DFT results

When the reaction ScI2* + F* + SiI4(g) → ScI3* + SiFI3(g) at a top Sc atom (originally bonded to 6 F) on hexacoordinate site on the (100) face of ScF₃ (1.62 nm² cell) is calculated with ωB97M-V//r2SCAN+rVV10 (remark: not checked against measurements; a state may be metastable), the ligand-uptake reaction energy is 0.34 eV.
When the reaction Hf* + F* + Ga(NMe2)3(g) → Hf(NMe2)* + GaF(NMe2)2(g) at a top Hf atom (originally bonded to 6 F) on amorphous HfOF₂ model (1.39 nm² cell) is calculated with ωB97M-V//r2SCAN+rVV10 (remark: not checked against measurements; one site of one small amorphous model), the ligand-uptake reaction energy is 0.03 eV.
When the reaction Sn(OCH3)2* + F* + CH3OH(g) → Sn(OCH3)3* + HF(g) at a top Sn atom (originally bonded to 5 O and 1 F) on fluorinated rutile SnO2(110), with 9.3 F per nm² (1.29 nm² cell) is calculated with HSE06-D3(BJ)//r2SCAN+rVV10 (remark: not checked against measurements; a state may be metastable; sensitive to the slab's thickness; the last uptake includes an O atom's return to its site), the ligand-uptake reaction energy is 1.32 eV.
When the reaction Fe(CH3)* + Cl* + CH4(g) → Fe(CH3)2* + HCl(g) at a top Fe atom (originally bonded to 5 Cl) on FeCl2(10-14) (1.50 nm² cell) is calculated with r2SCAN+rVV10 (remark: not checked against measurements; another spin state is close in energy; includes a rearrangement of the surface), the ligand-uptake reaction energy is 2.28 eV.
When the reaction Zr* + F* + H2(g) → ZrH* + HF(g) at a top Zr atom (originally bonded to 6 F) on amorphous ZrF₄ model (1.39 nm² cell) is calculated with r2SCAN+rVV10 (remark: not checked against measurements; one site of one small amorphous model), the ligand-uptake reaction energy is 2.08 eV.
We ran rev-vdW-DF2//r2SCAN+rVV10 on the reaction In(acnac)2* + F* + Hacnac(g) → In(acnac)3* + HF(g) (acnac = 4-iminopent-2-en-2-olate) at a top In atom (originally bonded to 6 F) on (011̄2)-oriented InF₃ surface (1.17 nm² cell) (remark: not checked against measurements; a state may be metastable; crowded by its periodic images) and found that its ligand-uptake reaction energy is 0.65 eV.
We ran rev-vdW-DF2//r2SCAN+rVV10 on the reaction Hf(CH3)3* + F* + Al(CH3)3(g) → Hf(CH3)4* + AlF(CH3)2(g) at a top Hf atom (originally bonded to 6 F) on (1̄11)-oriented HfF₄ surface (1.78 nm² cell) (remark: not checked against measurements) and found that its ligand-uptake reaction energy is 1.00 eV.
When the reaction SnI3* + F* + HI(g) → SnI4* + HF(g) at a top Sn atom (originally bonded to 6 F) on SnF4(001) (1.65 nm² cell) is calculated with ωB97M-V//r2SCAN+rVV10 (remark: not checked against measurements; a state may be metastable), the ligand-uptake reaction energy is -0.05 eV.
We ran r2SCAN+rVV10 on the reaction Al(THF)* + THF(g) → Al(THF)2* at a top Al atom (originally bonded to 3 F and 3 O) on fluorinated alpha-Al₂O₃(0001), 10.2 F/nm² (in a rebuilt form of the surface, 1.37 nm² cell) (remark: not checked against measurements; a state may be metastable; the surface has many rebuilt forms, and lower ones may exist) and found that its ligand-uptake reaction energy is -0.51 eV.
We ran RPBE//r2SCAN+rVV10 on the reaction Co* + CH3CN(g) → Co(CH3CN)* at the added Co atom (originally bonded to 4 Cl) on CoCl2(10-14) with one added CoCl2 unit (1.49 nm² cell) (remark: not checked against measurements; its electronic state is in doubt) and found that its ligand-uptake reaction energy is -0.87 eV.
When the reaction Co* + H(Me2amd)(g) → Co(Me2amd)* + H* (on O) (Me2amd = N,N'-dimethylacetamidinate) at a top Co atom (originally bonded to 5 O) on CoO(100) at zero adsorbate coverage (1.42 nm² cell) is calculated with rev-vdW-DF2//r2SCAN+rVV10 (remark: not checked against measurements; a state may be metastable; its electronic state is in doubt), the ligand-uptake reaction energy is -1.43 eV.
We ran rev-vdW-DF2//r2SCAN+rVV10 on the reaction Al(OH)2* + F* + H2O(g) → Al(OH)3* + HF(g) at a top Al atom (originally bonded to 6 F) on α-AlF3(01-12) at its sixfold site (1.92 nm² cell) (remark: not checked against measurements; a state may be metastable) and found that its ligand-uptake reaction energy is 0.13 eV.
We ran RPBE//r2SCAN+rVV10 on the reaction Zr(C2H5)* + F* + Zn(C2H5)2(g) → Zr(C2H5)2* + ZnF(C2H5)(g) at a top Zr atom (originally bonded to 6 F; already out on the surface, 6.4 Å from its lattice site) on fluorine-terminated m-ZrO₂(1̄11) with a F surface density of 18.0 nm⁻² (in a rebuilt form of the surface, 1.33 nm² cell) (remark: not checked against measurements; includes a rearrangement of the surface; the surface has many rebuilt forms, and lower ones may exist; the surface is metastable, as it has a lower form) and found that its ligand-uptake reaction energy is 0.38 eV.
We ran ωB97M-V//r2SCAN+rVV10 on the reaction Y(CH3COO)2* + CH3COOH(g) → Y(CH3COO)3* + H* (on O) at a top Y atom (originally bonded to 5 O) on bare bixbyite Y2O3(111) (1.94 nm² cell) (remark: not checked against measurements; a state may be metastable) and found that its ligand-uptake reaction energy is -2.87 eV.
We ran r2SCAN+rVV10 on the reaction NiCl2(CO)* + CO(g) → NiCl2(CO)2* at a top Ni atom (originally bonded to 5 O) on bare NiO(100) (1.38 nm² cell) (remark: not checked against measurements; a state may be metastable; another spin state is close in energy; electrons also move or pair) and found that its ligand-uptake reaction energy is -0.56 eV.
When the reaction La* + Cl* + CH3SH(g) → La(SCH3)* + HCl(g) at a top La atom (originally bonded to 8 Cl) on (101̄0)-oriented LaCl₃ surface (1.96 nm² cell) is calculated with rev-vdW-DF2//r2SCAN+rVV10 (remark: not checked against measurements), the ligand-uptake reaction energy is 0.39 eV.